- Hg7SeSTe5 in Cm: DFT (r2SCAN) ΔH_mix relative to Hg7S2Te5 (Cm) and Hg7Se2Te5 (Cm) 0.066 meV/atom